First-principles data

Formula & Space group & Case & Functional & Remark & Result \\
\hline
trigonal Ga$_{2}$In$_{2}$MgBa & P-3m1 & - & HSE06 & doubtful: it includes the strain energy of another functional's geometry & formation energy per atom -0.32 eV/atom \\
Au3Ag7Zn & P3 & neutral Au interstitial, 33-atom cell & PBEsol & doubtful & near-Fermi-level density of states (DOS, window half-width ≈ 0.4 eV) 0.250 states/eV per atom \\